Computed values

A surface Al atom (bonded to 3 N, and to Cl of the adsorbate; level with the adsorbate-free surface's top heavy atom; Al-N 1.79 to 1.90 Å, Al-adsorbate Cl 2.26 Å; one of 2 alike) beside the adsorbed product of the step TiCl4 → TiCl3* + Cl* on bare AlN(10-10) (coverage 1.08 per nm²) was studied in r2SCAN ΔSCF on r2SCAN+rVV10 geometries (remark: its lab check passed, but had no case like this; its calibration, in a metal, may not carry over; the product may have lower forms), where its core-level Al 2p3/2 binding energy (from the vacuum level of the adsorbate-free surface, calibrated to one measured line) equals 77.90 eV.